Computed values

Formula  Space group  System  Functional  Energy of substitution [eV]
Co2B  I4/mcm  aluminum at the boron position (AlB), 1 of 8 replaced  r2SCAN  1.6